Calculated properties

model 2 of the SiO2/Si(001) interface, Si atom (bonded to 1 H at 1.50 Å, 2 O at 1.64 Å and 1 Si at 2.28 Å; bonded to the added H; 0.4 Å into the amorphous SiO2 from the interface) at interstitial H (charge 0; spin moment 1 μB; 0.1 Å into the Si from the interface) in a stack
functional: HSE06 ΔSCF
remark: atoms' shifts narrowly missed their lab check; one small model of the interface; the mean of any spin-split line; the frozen core made Si's shifts 12% too large in test molecules; includes this model's interface dipole
ΔE_B(Si 2p) referenced to the mean E_B inside the Si without the defect: 1.87 eV